First-principles data

PBEsol ΔSCF on r²SCAN+rVV10 geometries run on pristine monoclinic HfO2(-111), surface Hf atom (bonded to 7 O, and to F of the adsorbate; 1.5 Å below the adsorbate-free surface's top heavy atom) beside reacted F2 (split into 2 × F (on Hf)), coverage 0.76 per nm² (remark: its lab check passed, but had no case like this; other products may be lower; less sure for a transition metal in a compound) finished: EB(Hf 4f7/2) − EB(substrate Hf 4f7/2) = -0.35 eV